DFT results

Within DD-RSH-CAM, Ti on Zn's site in zinc-blende ZnSe (F-43m) is found to have a r_min(Ti–Se), charge state q = +2 of 2.39 Å, a Ti dopant offset from the lattice site at q = +2 of 0.05 Å, a r_min(Ti–Se), charge state q = +1 of 2.48 Å, a Ti dopant offset from the lattice site at q = +1 of 0.07 Å, a r_min(Ti–Se), charge state q = 0 of 2.54 Å and a Ti dopant offset from the lattice site at q = 0 of 0.04 Å.